r2SCAN+rVV10 predicts that AlCl3 on alpha-cristobalite SiO2(101) bearing 4.9 surface F per nm² (non-dissociative adsorption, θ = 0.61 nm⁻²) has a shortest Al-F bond length between adsorbate and surface of 1.98 Å and a maximum change in Al–Cl bond length upon adsorption of 0.038 Å.
r2SCAN+rVV10 gives AlCl3 on fluorinated anatase-phase TiO2(101) with terminal and bridging F densities of 5.2 and 5.2 nm⁻² (non-dissociative adsorption, θ = 0.86 nm⁻²) a shortest Al-F bond length between adsorbate and surface of 1.85 Å and a maximum change in Al–Cl bond length upon adsorption of 0.046 Å.
r2SCAN+rVV10 gives AlMe3 adsorbed on TiN(111), with a full layer of F in the places of the next N (coverage 1.08 per nm², intact) (remark: an idealized termination) a shortest Al-F bond length between adsorbate and surface of 2.26 Å.